Simulation summary

BEEF-vdW on rev-vdW-DF2 geometries predicts that an ordered monolayer of the sulfonic acid C6H6O3S (R-SO3H → RSO3* + H*, R = phenyl, H* on a surface anion) on bare (0001) surface of α-Al$_{2}$O$_{3}$ (grafting density 3.41 molecules/nm², 2 per simulation cell) (remark: this kind of calculation missed its lab check; such changes were mostly too negative) has a work function change upon coating (vacuum level shift, no band bending) of -0.52 eV.

RPBE on rescaled PBEsol geometries gives the cobalt impurity atom on the (110) facet of Mo (Im$\bar{3}$m, No. 229) (unreconstructed vicinal (5 4 $\bar{1}$) surface, steps along [1$\bar{1}$1], terrace width 11.5 Å, one Co per 8.1 Å of step length, Co substituting for a surface-layer Mo atom at the foot of the step) a local magnetic moment on Co of 1.5 Bohr magnetons.

r²SCAN predicts that H on Si's site in diamond cubic Si (Fd-3m) (charge +1, H relaxed off the site, like an interstitial beside a vacancy) has an interatomic distance between H and the closest of the silicon atoms neighboring it or its unrelaxed position of 1.48 Å, a hydrogen–silicon separation (2nd–4th closest Si atoms neighbouring H or its initial position) of 2.88 Å and a H–Si distance (5th to 7th nearest Si among the neighbors of H and of its initial site) of 3.11 Å.

LAK on r2SCAN geometries gives an O atom (bonded to 2 In, 1 Ga and 1 Zn; 3.89 Å from the defect) at interstitial H (charge -1; as a hydroxyl; nearest metals Ga at 2.3 Å, In at 2.4 Å, Ga at 2.4 Å, Ga at 2.6 Å and In at 3.0 Å) in InGaZnO$_{4}$ in the amorphous state (remark: such values missed their lab check; a learned potential made the glass; metals trap two of the electrons, and in HSE06 such forms are almost never as stable as charge +1; includes a lasting rearrangement of the glass) a ¹⁷O quadrupolar coupling constant C_Q of 2.47 MHz.

HSE06-D3(BJ)//r2SCAN+rVV10 predicts that the reaction Ru(tmm)(CO)3 → Ru(tmm)(CO)2* + CO (Ru(tmm)(CO)3 = tricarbonyl(trimethylenemethane)ruthenium) at a full inhibitor layer of acetylacetone (enol) (bound by Hacac + OH* → C5H7O2* + H2O; 3.3 per nm²) on a-HfO$_{2}$ with a surface OH coverage of 6.7 per nm² (1.19 nm² of surface per supercell) (remark: not checked against measurements; from a constrained structure, not a true saddle; one patch of a glass that a learned potential made) has an apparent barrier (transition state vs. separated reactants) of 3.72 eV, a surface reaction barrier starting from the adsorbed state of 4.30 eV and a ΔE‡ shift of the TS level by the inhibitor (inhibited − uninhibited, best site on each) of 3.01 eV.

ωB97X-D3(BJ) predicts that gaseous NiCl2(cod)⁺ (doublet, rearranged, cation of: dichloro(1,5-cyclooctadiene)nickel) has a Ni partial atomic charge (Hirshfeld) of 0.29 e, a minimum Hirshfeld charge on a single Cl atom of -0.18 e, a most positive Hirshfeld charge on a single Cl atom of 0.13 e, a Hirshfeld spin population on the Ni atom of 1.20, a lowest Hirshfeld spin population among the chlorine atoms of 0.01 and a maximum Hirshfeld N$_{α}$ − N$_{β}$ on one Cl atom of 0.12.

ωB97M-V//PBE0-D3(BJ) predicts that the gas-phase reaction Ga(NEt2)3 → Ga(NEt2)2 + NEt2 (remark: not checked against measurements) has a bond dissociation enthalpy at 298 K of 309.0 kJ mol⁻¹, a Gibbs free energy change of the reaction at 298 K and 1 bar of 246 kJ mol⁻¹, a Gibbs free energy change of the reaction at 500 K and 1 bar of 203 kJ mol⁻¹ and a Gibbs free energy change of the reaction at 700 K and 1 bar of 160 kJ mol⁻¹.

r2SCAN on HSE06 geometries gives substitutional copper on the gallium site in β-Ga$_{2}$O$_{3}$ (charge -1, spin 1/2, on the Ga site with 6 O at a mean 2.00 Å, about C1 symmetry, nucleus: O with 2 Ga at 1.80 to 1.89 Å and 1 Cu at 2.05 Å, 2.05 Å from the atom with the most spin) (remark: the sign means little, as η is near 1) an oxygen-17 quadrupole coupling constant (QCC) of -4.34 MHz.

r2SCAN+rVV10 gives an unsupported 6-cation-layer (001) slab cleaved from ferroelectric o-Hf$_{0.5}$Zr$_{0.5}$O$_{2}$ (Pca21) (c-axis polarization, alternating hafnium and zirconium planes, uptake of 4 H$_{2}$O per face, negative face gaining 1 H⁺ from the positive face, both per 26 Å² cell) (remark: the same calculation in HSE06 missed its lab check; some molecules are loosely bound and turn easily; sensitive to the arrangement of H; the k-mesh can miss a band edge) a bulk-based ionization potential (IP) of the positive polar face of 6.57 eV and a bulk-based ionization potential (IP) of the negative polar face of 6.72 eV.

HSE06 predicts that interstitial sodium in alpha-quartz SiO$_{2}$ (remark: a lower state may be missing; a further charge may be stable; this method missed its lab check) has a most positive thermodynamically stable charge state of 1 e and a minimum stable charge state of 0.00 e.

PBEsol predicts that In migration by the vacancy mechanism in hcp Ru (P63/mmc) (path: the lowest for long-range travel, on Ru's site, paired with a vacancy of Ru) (remark: a rival form or path lies close; this method missed its lab check) has a migration volume (positive if pressure raises the barrier) of 2.6 Å³, a strain derivative of the migration barrier for biaxial strain in the (001) plane (tensile positive) of -97 meV/%, a lower limit over orientations of the slope of hopping barrier versus tensile strain, uniaxial loading along [100] of -73 meV/% and a max. dE_m/dε over orientations (uniaxial stress ∥ [100], tensile ε > 0) of 20 meV/%.

rev-vdW-DF2//r2SCAN+rVV10 predicts that the reaction O-H* + Ru(tmm)(CO)3 → O-Ru(CO)3(tmm·H)* (Ru(tmm)(CO)3 = tricarbonyl(trimethylenemethane)ruthenium) at a full inhibitor layer of butanethiol (bound by BuSH + OH* → C4H9S* + H2O; 3.0 per nm²) on hydroxylated m-ZrO$_{2}$($\bar{1}$11) with 4.5 bridging OH/nm² (1.33 nm² of surface per supercell) (remark: not checked against measurements; other bonds change too) has a reaction energy to the adsorbed products, relative to the separated reactants of 0.17 eV.

RPBE gives a single titanium adatom on a bare TiN(100) surface (remark: the same calculation in r2SCAN+rVV10 missed its lab check on metal adatoms; the program warned about an electronic state) an adsorption energy relative to the free atom (negative = bound) of -2.466 eV.

rev-vdW-DF2//r2SCAN+rVV10 predicts that the etch step (*N)2(*NH)Si(NH2) + H2O(g) → (*N)2(*NH)Si(OH) + NH3(g) (H2O replacing NH2) on β-Si3N4(0001) with 6.0 NH2 and 6.0 NH per nm² (1.50 nm² cell) (remark: r2SCAN+rVV10 missed its lab check on barriers) has an E(TS) − E(adsorbed state) of 1.52 eV, an energy of the transition state relative to the isolated reactants of 1.12 eV and a reverse barrier from the adsorbed products of 2.02 eV.

r2SCAN+rVV10 gives the polar Pca2₁ phase of HfO$_{2}$ with 3.12 cat.% Ba and compensating vacancies on 1.56% of O sites ((111) film, -1% biaxial strain, Hf$_{31}$BaO$_{63}$ SQS cell, homogeneous polarization switching with polar and spacer layers interchanged) (remark: not checked against measurements; the saddle didn't fully converge; the band's highest image may be no saddle) a polarization reversal barrier of 88.1 meV per formula unit.

rev-vdW-DF2 predicts that CH$_{2}$CN* → CHCN* + H* on Cu(111) (remark: this method missed its lab check) has an activation energy from the adsorbed reactant of 1.42 eV.